| crystal | symmetry | system | functional | remark | result |
|---|---|---|---|---|---|
| SrSnMoO6 (strontium tin molybdenum oxide) | No. 149 | (11-20)-oriented surface, t_film = 8.0 Å | PBEsol | - | EA 5.62 eV |
| (110) intermetallic KTl2Bi surface | No. 225 | t_film = 11.5 Å | PBE | doubtful | work function φ 3.01 eV |